First-principles data

Crystal & Space group & Functional & Imaginary dielectric function ε$_{2}$ (interband only) at 3 eV & Imaginary dielectric function ε$_{2}$ (interband only) at 5 eV \\
\hline
hexagonal Ni$_{3}$Ta$_{2}$Zn & P6$_{3}$/mmc & DFT (r2SCAN) & 14 & 8.0 \\